Formula & System & Functional & Remark & Result \\
\hline
N substituting for Si, plus added H, near the SiO$_{2}$/Si(001) interface in structural model 2 & d$_{int}$ = 0.8 Å (in a-SiO$_{2}$, from interface #1) & r2SCAN & one site in one model; one charge is only metastable; includes a wider rearrangement of the stack; the same calculation in HSE06 missed its lab check & E$_{t}$ − E$_{v}$ (-1/-2), Si 0.92 eV \\
interstitial Si near the interface of Si4O5N2 on Si(001) & 1.6 Å into the Si from interface 1, bonded to 5 Si at charge +2, bonded to 4 Si at charge -1 & HISS & one site in one model; the defect moves or rebonds away from this site; its depth differs with its charge; the same calculation in HSE06 missed its lab check & E$_{t}$ − E$_{v}$ (+2/+1), Si 0.09 eV \\
V_Si near the interface of HfO$_{2}$/SiO$_{2}$ on Si(001) & on the Si side, 1.7 Å from interface 1 (SiO$_{2}$ on the top (001) face of Si), site with 4 Si nearest neighbors & HISS & one site in one model; includes a wider rearrangement of the stack; the same calculation in HSE06 missed its lab check & E$_{t}$ − E$_{v}$ (0/-1), Si 0.84 eV \\